Computed values

Zr6NbN7 in No. 166, under biaxial strain of -1.5% in the (0001) plane | AM05 | near-Fermi-level density of states (DOS, window half-width ≈ 0.4 eV) 0.320 states/eV per atom